Calculated properties

Q: What does vdW-DF2 give for the (110) surface plane of barium platinum antimonide (BaPt₂Sb₂) in C2/m (19.1 Å thick)?
A: The WF is 4.06 eV.

Q: What does HSE give for lanthanum aluminum tungsten oxide (LaAlWO₆) in P312?
A: The unit-cell edge length a is 5.055 Å, the c is 5.184 Å, the density is 6.452 g/cm³, the nearest-neighbor distance averaged over all atoms is 1.965 Å and the minimum distance between any two atoms is 1.903 Å.

Task: estimate the GGA-PBEsol result for an arsenic substitutional on germanium in ordered ScVGe₀.₅Si₀.₅ in P4mm (1 out of 4).
Answer: energy of substitution -0.88 eV

Task: estimate the GGA-PBEsol result for RuIr3Si2 in Pmc21.
Answer: D(E) averaged from about 0.4 eV below to about 0.4 eV above E_F 0.524 states/eV per atom

Q: What does r²SCAN give for the (100) surface plane of V₉Ir intermetallic in C2/m (6.0 Å thick) (remark: doubtful: it includes the strain energy of another functional's geometry)?
A: The surface energy σ is 3.28 J/m2.

Task: estimate the GGA-PBEsol result for Mg₄Mn₃CdS₄Te₄ in Cm.
Answer: mean atomic volume 26.7 A^3/atom

Q: What does rev-vdW-DF2 give for the (111) surface of Zr2Ir6B in Fm-3m (18.6 Å film)?
A: The WF is 5.50 eV.

Task: estimate the GGA-PBEsol result for a thin film exposing the (100) face of TiMn₂Ga₃ intermetallic (~8 Å thick ({110} of the parent tetragonal lattice), outermost Ga replaced by Zn) (remark: doubtful).
Answer: D(E) averaged from about 0.2 eV below to about 0.2 eV above E_F 0.849 states/eV per atom, spin polarisation of the electronic states near the Fermi level -16.70 % and highest spin moment of any atom 3.307 μB

Task: estimate the HISS result for the (110) surface of MoRu2Ni2 in I4mm (7.4 Å film).
Answer: D(E) averaged from about 0.2 eV below to about 0.2 eV above E_F 0.747 states/eV per atom

Q: What does HISS give for Sc substituting for Ni in Ni2In3 in P-3m1 (5.56% Sc)?
A: The D(E) averaged from about 0.4 eV below to about 0.4 eV above E_F is 0.235 states/eV per atom.

Task: estimate the HSE03 result for Sn₃InGe₁₁C₃ in P1 (large pair separation) (remark: doubtful: it includes the strain energy of another functional's geometry).
Answer: pair interaction energy (negative = attractive) -1.131 eV

Q: What does DFT-LDA give for SnHgMg₂S₃Te in Imm2?
A: The D(E) averaged from about 0.4 eV below to about 0.4 eV above E_F is 0.141 states/eV per atom.

Q: What does r²SCAN give for a neutral vacancy on the titanium sublattice in TiSiGe in Fdd2 (36 atoms per supercell, pure elements as reference)?
A: The formation energy E_f is 3.71 eV.

Q: What does GGA-PBEsol give for the (11-20) surface of Ru2PtNiAl4 in R-3m (6.3 Å film)?
A: The surface energy σ is 2.08 J/m2.

Q: What does r2SCAN+D3(BJ)-ATM give for the (010) surface plane of magnesium cadmium oxide (Mg₂CdO₃) in Cc (15.1 Å thick)?
A: The ionization energy is 5.67 eV.

Q: What does r²SCAN give for the (001) surface plane of WPt₈ intermetallic in I4/mmm (5.8 Å thick)?
A: The D(E) averaged from about 0.2 eV below to about 0.2 eV above E_F is 1.027 states/eV per atom.